r2SCAN predicts that an In atom (with a share of the trapped electrons; neighbours O at 2.03, 2.14, 2.29 and 2.37 Å; nearest metal In at 2.76 Å; 2.09 Å from the defect) at an O vacancy (charge 0; the missing O was bonded to 2 In and 2 Zn; nearest metals In at 2.1 Å, In at 2.1 Å, Zn at 2.5 Å, Zn at 2.6 Å and Ga at 3.7 Å) in amorphous InGaZnO4 of low density (5.24 g/cm³) (remark: such values missed their lab check, which had only other elements; a learned potential made the glass; includes a lasting rearrangement of the glass) has a ¹¹⁵In quadrupolar coupling constant C_Q of -324 MHz and a quadrupole asymmetry parameter η of 0.59.